DFT results

Task: estimate the PET-OMat-S (machine-learned potential) result for Mn2V3Pt2Ni3 [P4/mmm].
Answer: lowest ω_opt(Γ) (< 0 if imaginary) 49.87 1/cm

Q: What does PBEsol give for Mg2ZnAl2 [P2/m]?
A: The lowest ω_opt(Γ) (< 0 if imaginary) is 66.92 1/cm.